First-principles data

With PBE, we obtain for intermetallic CeMg (space group Pm3̄m) (+1.6% [001] uniaxial strain) (remark: doubtful) a density of states within about 0.2 eV of the Fermi level of 2.861 states/eV per atom.

Calculations on Sr2TiNbO6 (space group Fm-3m) (+1% uniaxial strain along [110]) with PBEsol yield a density of 5.498 g/cm³, a mean distance to the nearest neighbour of 2.133 Å, a shortest distance from Nb to its first shell of neighbours of 1.990 Å, a longest distance from Nb to its first shell of neighbours of 1.998 Å and a mean transverse strain of -0.273 %.